First-principles data

1. CaP2Zn2 in P-3m1, trigonal, (0001) face: DFT (r2SCAN) surface energy per unit area 0.6 J/m2
2. chalcopyrite As2BeSi, (100) face: DFT (r2SCAN) surface energy per unit area 1.1 J/m2
3. Co2FeSi in Fm-3m, cubic, (211) face: DFT (r2SCAN) surface energy per unit area 2.7 J/m2
4. FeNi4Zn3 in P4/mmm, tetragonal, (103) face: DFT (r2SCAN) surface energy per unit area 1.9 J/m2
5. Al2S6Zn3 in R3, rhombohedral, (11-23) face: DFT (r2SCAN) surface energy per unit area 0.6 J/m2
6. β-MnNi, (211) face: DFT (r2SCAN) surface energy per unit area 2.3 J/m2
7. tetragonal Bi2Nb2O9Pb, (105) face: DFT (r2SCAN) surface energy per unit area 0.7 J/m2
8. Al7Cu16Zr6 in Fm-3m, cubic, (111) face: DFT (r2SCAN) surface energy per unit area 2.0 J/m2